Calculated properties

rev-vdW-DF2 gives the bond-breaking step that turns adsorbed AlH$_{2}$Cl into adsorbed AlHCl plus hydrogen adatom on Al/Co-terminated CoAl(110) (remark: this method missed its lab check) an E$_{TS}$ − E$_{IS}$, with the adsorbed reactant as initial state of 0.00 eV and a transition-state energy referenced to the vapour-phase reactant of -3.53 eV.
optB88-vdW//rev-vdW-DF2 gives the reaction Ru(tmm)(CO)3* → Ru(CH2C(CH)CH2)(CO)3* + H* on Ru/Si-terminated CsCl-type RuSi(110) precovered with 2.4 tmm per nm² (1.7 nm² cell, tmm: trimethylenemethane) (remark: the same calculation in rev-vdW-DF2 missed its lab check on clean surfaces' barriers) an E$_{TS}$ − E$_{IS}$, with the adsorbed reactant as initial state of 1.34 eV, a transition-state energy referenced to the vapour-phase reactant of 0.58 eV and an E$_{TS}$(covered) − E$_{TS}$(clean), both relative to the gas phase of 0.14 eV.
optB88-vdW//rev-vdW-DF2 predicts that the reaction HCOOH* → COOH* + H* on Rh(111) precovered with 6.0 Cl per nm² (1.01 nm² cell) (remark: the same calculation in rev-vdW-DF2 missed its lab check on clean surfaces' barriers) has an E$_{TS}$ − E$_{IS}$, with the adsorbed reactant as initial state of 0.60 eV and a reverse activation barrier from the separately adsorbed products of 0.80 eV.
optB88-vdW//rev-vdW-DF2 predicts that NH$_{3}$* → NH$_{2}$* + H* on acac-precovered Ir(111) (3.1 acac/nm²) (1.61 nm² cell, acac: acetylacetonate) (remark: the same calculation in rev-vdW-DF2 missed its lab check on clean surfaces' barriers; the layer rearranges into a higher form than its reference, and a lower one may exist; the layer has a lower arrangement that the search missed; the layer rearranges into a lower form than its reference; the search may have missed a lower arrangement of the layer) has an E$_{TS}$ − E$_{IS}$, with the adsorbed reactant as initial state of 1.21 eV.
optB88-vdW//rev-vdW-DF2 predicts that the reaction CH3NH2* → CH3NH* + H* on Al/Ni-terminated NiAl(110) (remark: the same calculation in rev-vdW-DF2 missed its lab check) has an E$_{TS}$ − E$_{IS}$, with the adsorbed reactant as initial state of 1.11 eV and a transition-state energy referenced to the vapour-phase reactant of 0.01 eV.
RPBE//rev-vdW-DF2 predicts that the reaction SiH3SiH2SiH2* → SiH2SiH2* + SiH3* on Si-terminated Mo3Si(110) (remark: an adsorbate has partly split) has an E$_{TS}$ − E$_{IS}$, with the adsorbed reactant as initial state of 0.29 eV.
optB88-vdW//rev-vdW-DF2 predicts that the decomposition of adsorbed Ru(acac)2 to adsorbed Ru(acac) and adsorbed acetylacetonate on Ru(0001) (acac: acetylacetonate) (remark: the same calculation in rev-vdW-DF2 missed its lab check) has an E$_{TS}$ − E$_{IS}$, with the adsorbed reactant as initial state of 0.77 eV.
r²SCAN+rVV10//rev-vdW-DF2 gives the formation of Mo(PF$_{3}$)$_{5}$* and PF$_{3}$* from Mo(PF$_{3}$)$_{6}$* on (10$\bar{1}$1)-oriented hexagonal MoSi$_{2}$ with a terminating Si layer (remark: the same calculation in rev-vdW-DF2 missed its lab check) an E$_{TS}$ − E$_{IS}$, with the adsorbed reactant as initial state of 1.49 eV and a transition-state energy referenced to the vapour-phase reactant of 0.87 eV.
RPBE//rev-vdW-DF2 gives the reaction MoCp(CO)2(NO)* → MoCp(CO)2* + NO* on Mo(110) precovered with 1.1 (Cp) per nm² (surface cell area 1.75 nm²) (remark: it may split as it lands; only an estimate, as no saddle converged) an E$_{TS}$ − E$_{IS}$, with the adsorbed reactant as initial state of 0.44 eV.
rev-vdW-DF2 gives the loss of one H atom from adsorbed AlH$_{3}$ to the Ni(111) surface, leaving AlH$_{2}$* and H* (remark: this method missed its lab check; a reactant or product has no intact minimum; further bonds break past the saddle) an E$_{TS}$ − E$_{IS}$, with the adsorbed reactant as initial state of 0.04 eV and a transition-state energy referenced to the vapour-phase reactant of -2.45 eV.
rev-vdW-DF2 gives the dissociation of adsorbed CHC(CH)NCH into adsorbed CHCCH and HCN on the Si-terminated CoSi$_{2}$(111) surface (remark: this method missed its lab check) an E$_{TS}$ − E$_{IS}$, with the adsorbed reactant as initial state of 0.91 eV.
RPBE//rev-vdW-DF2 gives loss of one O atom from adsorbed HCO to the surface, forming CH* and O*, on Si-terminated NbSi$_{2}$(10$\bar{1}$2) an E$_{TS}$ − E$_{IS}$, with the adsorbed reactant as initial state of 0.34 eV.